Calculated properties

PET-OMat-S (machine-learned potential) gives the (001) facet of W₅Nb₂ (C2/m) (5.2 Å thin film) a surface energy per unit area of 3.2 J/m^2.

PBEsol gives a neutral Ag vacancy (8-fold site) in BaAg5 (P6/mmm) (36-atom cell) a density of states within about 0.4 eV of the Fermi energy of 0.418 states/eV per atom.

rSCAN gives the (11-20) facet of Ge₂SiC (R3m) (3.5 Å thin film) a calculated band-gap energy of 0.8 eV.

PBE predicts that Ni4As3Bi (Pmm2) has an atomic volume of 16 Å^3/atom.

r2SCAN gives a 2D sheet of BiSb₃Se₃Te₃ (Cm) (1-layer slab) (remark: doubtful) an ionization potential of 5.7 eV.

HSE06@PBE predicts that the (11-20) facet of AlGa₂P₂As (P3m1) (7.9 Å thin film) has a calculated Eg (direct) of 2.230 eV.

MACE-MPA-0 (machine-learned potential) predicts that a neutral boron vacancy (V_B) (next to 6 B) in B₆P (R-3m) (P-rich limit, 28-atom supercell) has an E_form of 2.2 eV.

PET-MAD-S 1.6 (machine-learned potential) gives Mg2Zn3Te5 (Imm2) an E_form of -0.8 eV atom⁻¹.

As measured, HfN (Fm-3m) has a work function of 3.7 eV. PBEsol gives the (001) facet of delta-HfN (9.0 Å thin film) an E_vac − EF of 2.3 eV.

In experiments on bulk CdTe (F-43m), the band gap is 1.5 eV (bulk). PW91 gives the (110) facet of CdTe (9.3 Å thin film) a calculated Eg (direct) of 1.484 eV.

r2SCAN+D3(BJ)-ATM gives the (11-20) facet of CaKCO₃F (P-6m2) (10.3 Å thin film) a surface energy per unit area of 0.6 J/m^2.

LDA gives antimony on the germanium site (Sb_Ge) in Si₄C₃Ge (Amm2) (1 out of 4) a density of states within about 0.4 eV of the Fermi energy of 0.099 states/eV per atom.

PBEsol predicts that phosphorus on the selenium site (P_Se) in zinc-blende BeSe (1 out of 27) has a lattice constant a of 5.126 angstrom, a mean dopant-site bond length (CN = 4) of 2.130 angstrom and a relative change in mean atomic volume of -0.479 %.

PET-MAD-S 1.6+D3(BJ) (machine-learned potential) predicts that TlGaGe2Te2 (R3m) has a G_Hill of 17.66 GPa, a polycrystalline Young's modulus (Hill) of 44.47 GPa, an elastic stiffness constant C11 of 71.28 GPa, an elastic stiffness constant C12 of 22.79 GPa, an elastic stiffness constant C13 of 12.13 GPa and an elastic stiffness constant C33 of 47.97 GPa.

HSE06@PBE predicts that the (11-20) surface of CdMgSSe (R3m) (4.2 Å film) has a calculated Eg (direct) of 3.538 eV.

PBE predicts that titanium on the aluminum site (Ti_Al) (6-fold site) in Al₂GaInSb₄ (P222) (1 out of 8) (remark: doubtful: it includes the strain energy of another functional's geometry) has an energy of substitution of 0.0 eV.